{"compound": "monoclinic ZrO₂", "system": "(010) plane strained biaxially by -1%", "method": "PET-OMat-S (machine-learned potential)", "E(ε) − E(0) [meV/atom]": 1.737, "average in-plane stress (tensile positive) [GPa]": -2.064}
{"compound": "1T-TiSe2", "space_group": "P-3m1", "system": "at 4.5 GPa", "method": "PBE+D3(BJ)", "relative change in volume ΔV/V0 [%]": -7.621}
{"compound": "SnSi₅", "space_group": "Imm2, #44", "system": "(001) plane strained biaxially by -3%", "method": "PET-OMAD-S (machine-learned potential)", "remark": "without LO-TO splitting", "highest phonon wavenumber at q = 0 (without LO–TO splitting) [cm-1]": 507}
{"compound": "LaSi", "space_group": "Cmcm", "method": "r²SCAN", "lowest optical phonon frequency at Γ (imaginary shown as negative) [cm-1]": 108.7}
{"compound": "ZrNbSi2", "space_group": "Pmmm", "system": "at 5 GPa", "method": "PET-OMAD-S (machine-learned potential)", "lowest optical phonon frequency at Γ (imaginary shown as negative) [cm-1]": -51.87}
{"compound": "Ag", "method": "GFN1-xTB (tight binding)", "longitudinal wave speed cL in a polycrystal [km s⁻¹]": 3.901, "vt (polycrystal) [km s⁻¹]": 1.586, "Debye temperature (elastic) [K]": 200.6, "measured": "longitudinal speed of sound = 3704 m/s, or 3.704 km/s (293 K), transverse speed of sound = 1.61 km/s (isotropic), Debye temperature = 225 K (fcc, bulk value)"}
{"compound": "PtSi", "space_group": "Pmmn, #59", "system": "under an applied pressure of 8 GPa", "method": "PW91", "electronic DOS in a window of about ±0.2 eV centered on the Fermi energy [states/eV per atom]": 0.125}
{"compound": "KScSn₂O₆", "space_group": "Amm2, #38", "method": "HSE06", "calculated minimum direct band gap [eV]": 3.883}